Simulation summary

transition-state theory on rev-vdW-DF2//r2SCAN+rVV10 gives the etch step (*Si)2(*SiCl)SiCl + H2O(g) → (*Si)2(*SiCl)Si(OH) + HCl(g) (H2O replacing Cl) on Cl-terminated Si(100)-(2×1) (one Cl per dimer atom) (1.18 nm² supercell) (remark: r2SCAN+rVV10 missed its lab check on barriers) a common logarithm of the rate in s⁻¹ per empty site for crossing the barrier from the gas at 1 Torr and 25 °C of -5.7, a common logarithm of the rate in s⁻¹ per empty site for crossing the barrier from the gas at 1 Torr and 250 °C of -2.5, a common logarithm of the rate in s⁻¹ per empty site for crossing the barrier from the gas at 1 Torr and 600 °C of -0.7, a log10(k/s⁻¹) for barrier crossing from the adsorbed state at 25 °C of -0.4, a log10(k/s⁻¹) for barrier crossing from the adsorbed state at 250 °C of 4.9 and a log10(k/s⁻¹) for barrier crossing from the adsorbed state at 600 °C of 7.6.

transition-state theory on r2SCAN+rVV10 predicts that the etch step (*O)2(*S)SiF + HF(g) → (*O)(*S)SiF2 + *OH (HF breaking the Si-O back bond; S in place of one of the site's O neighbours) on α-cristobalite SiO2(101) with 4.9 Q3 silanols per nm² (surface unit cell of 1.63 nm²) (remark: this method missed its lab check on barriers) has a log10 of the pseudo-first-order rate constant in s⁻¹ per free site, from the gas at 1 Torr and 250 °C of -6.0, a log10 of the pseudo-first-order rate constant in s⁻¹ per free site, from the gas at 1 Torr and 600 °C of -2.6, a log10(k/s⁻¹) from the adsorbed state at 25 °C of -13.6, a log10(k/s⁻¹) from the adsorbed state at 250 °C of -2.4 and a log10(k/s⁻¹) from the adsorbed state at 600 °C of 3.6.